InGaZnO4 (R3m) with Ti on 25% of the Zn sites (3.1×10²¹ cm⁻³), crystal with Ga and Zn in separate layers, periodic array of neutral dopants, at the undoped r2SCAN lattice, site symmetry m, no spin-orbit coupling by HSE06 on r2SCAN geometries (remark: not checked against measurements) => calculated undoped host band gap 2.996 eV